r2SCAN meta-GGA predicts that a (100)-oriented surface of orthorhombic ordered CdS0.5Se0.5 (Pmmn) (t_film = 7.8 Å) has a surface energy per unit area of 0.61 J/m².
r2SCAN meta-GGA gives a (010)-oriented surface of monoclinic Nb3WMo2 (Cm) (t_film = 6.4 Å) a surface energy per unit area of 3.29 J/m².
HSE06 hybrid DFT predicts that a (10-10)-oriented surface of hexagonal Ca2Mg3Ir (P6_3/mmc) (t_film = 15.3 Å) (remark: doubtful: it includes the strain energy of another functional's geometry) has a surface energy per unit area of 0.68 J/m².
MS0 predicts that a (100)-oriented surface of tetragonal PbSnSe2 (P4/nmm) (t_film = 8.7 Å) (remark: doubtful: it includes the strain energy of another functional's geometry) has a surface energy per unit area of 0.23 J/m².
r2SCAN+D3(BJ)-ATM predicts that a (010)-oriented surface of orthorhombic strontium orthogermanate (Fddd) (t_film = 5.2 Å) has a surface energy per unit area of 0.76 J/m².
AM05 gives a (010)-oriented surface of monoclinic Y3Co2Sn3 (C2/m) (t_film = 4.3 Å) (remark: doubtful: it includes the strain energy of another functional's geometry) a surface energy per unit area of 1.52 J/m².
DFT (PBEsol) predicts that a (100)-oriented surface of monoclinic Sc3SiSe (P2_1/m) (t_film = 14.9 Å) has a surface energy per unit area of 0.95 J/m².
optPBE-vdW predicts that a (010)-oriented surface of monoclinic Na2TlAs (P2_1/m) (t_film = 11.3 Å) (remark: doubtful: it includes the strain energy of another functional's geometry) has a surface energy per unit area of 0.43 J/m².
HISS gives a (11-20)-oriented surface of hexagonal CaNiSi2 (P6_3/mmc) (t_film = 7.7 Å) (remark: doubtful: it includes the strain energy of another functional's geometry) a surface energy per unit area of 1.16 J/m².
DFT-LDA gives a (001)-oriented surface of cubic PbTe2 (Pa-3) (t_film = 3.8 Å) (remark: doubtful: it includes the strain energy of another functional's geometry) a surface energy per unit area of 0.32 J/m².
SevenNet-0 (machine-learned potential) predicts that the (110) surface of Ti4TaFe5 (P4/mmm) (6.2 Å film) has a surface energy per unit area of 2.03 J/m².
r2SCAN meta-GGA predicts that a (100)-oriented surface of monoclinic CaYAgS3 (P2_1/m) (t_film = 14.6 Å) has a surface energy per unit area of 0.91 J/m².
HSE12s predicts that a (100)-oriented surface of tetragonal ScZr2Ni2 (P4/mbm) (t_film = 10.9 Å) (remark: doubtful: it includes the strain energy of another functional's geometry) has a surface energy per unit area of 1.56 J/m².
DFT (PBEsol) gives a (101)-oriented surface of tetragonal Nb5Te4 (I4/m) (t_film = 13.7 Å) a surface energy per unit area of 1.27 J/m².
HSE06 hybrid DFT predicts that a (010)-oriented surface of orthorhombic TaNbNi (Fddd) (t_film = 6.3 Å) (remark: doubtful: it includes the strain energy of another functional's geometry) has a surface energy per unit area of 2.74 J/m².
r2SCAN meta-GGA gives the (010) surface of Ba2AuCu (Amm2) (9.1 Å film) a surface energy per unit area of 0.57 J/m².
vdW-DF-cx gives a (010)-oriented surface of monoclinic InAuNiSn (C2/m) (t_film = 6.2 Å) (remark: doubtful: it includes the strain energy of another functional's geometry) a surface energy per unit area of 1.25 J/m².
r2SCAN+SOC predicts that a (11-20)-oriented surface of trigonal TaTi2C3 (P-3m1) (t_film = 9.2 Å) (remark: doubtful: it includes the strain energy of another functional's geometry) has a surface energy per unit area of 3.85 J/m².
r2SCAN+D3(BJ)-ATM predicts that a (11-20)-oriented surface of trigonal YAgS2 (P3m1) (t_film = 10.0 Å) has a surface energy per unit area of 0.80 J/m².
r2SCAN+SOC predicts that the (010) surface of AcBr2I (Cmcm) (12.2 Å film) (remark: doubtful: it includes the strain energy of another functional's geometry) has a surface energy per unit area of 0.07 J/m².
r2SCAN+SOC predicts that a (001)-oriented surface of orthorhombic BaMgAg (Pnma) (t_film = 13.5 Å) (remark: doubtful: it includes the strain energy of another functional's geometry) has a surface energy per unit area of 0.55 J/m².
HSE06 hybrid DFT gives the (010) surface of Mg2SiO4 (Fddd) (4.7 Å film) a surface energy per unit area of 0.66 J/m².
PET-OMat-S (machine-learned potential) gives a (110)-oriented surface of tetragonal VPd2Au2 (I4/mmm) (t_film = 7.8 Å) a surface energy per unit area of 1.39 J/m².
optPBE-vdW gives a (110)-oriented surface of orthorhombic ordered Sr0.5Ca1.5Ge (Pmc2_1) (t_film = 12.8 Å) (remark: doubtful: it includes the strain energy of another functional's geometry) a surface energy per unit area of 0.78 J/m².
DFT (PBEsol) gives a (100)-oriented surface of orthorhombic gallium orthotantalate (Pna2_1) (t_film = 8.4 Å) a surface energy per unit area of 1.10 J/m².
DFT-LDA predicts that a (010)-oriented surface of monoclinic Pb5CdSe6 (C2/m) (t_film = 19.1 Å) (remark: doubtful: it includes the strain energy of another functional's geometry) has a surface energy per unit area of 0.60 J/m².
MACE-MPA-0 (machine-learned potential) gives a (010)-oriented surface of monoclinic BaAgSbSe3 (P2_1/m) (t_film = 6.3 Å) a surface energy per unit area of 0.41 J/m².
EAM (force field) gives a (110)-oriented surface of tetragonal Ti3MoNi2 (P4/mmm) (t_film = 4.4 Å) a surface energy per unit area of 1.69 J/m².
SevenNet-l3i5 (machine-learned potential) gives a (10-10)-oriented surface of trigonal Sc2Zn2O5 (P-3m1) (t_film = 5.5 Å) a surface energy per unit area of 0.64 J/m².
PET-OMat-S (machine-learned potential) predicts that the (111) surface of Pd2P (Fm-3m) (19.6 Å film) has a surface energy per unit area of 0.59 J/m².
AM05 gives a (110)-oriented surface of orthorhombic AgCu5 (Amm2) (t_film = 4.4 Å) (remark: doubtful: it includes the strain energy of another functional's geometry) a surface energy per unit area of 1.91 J/m².
DFT (PBEsol) gives the (001) surface of AgInSn3 (C2/m) (17.4 Å film) a surface energy per unit area of 0.58 J/m².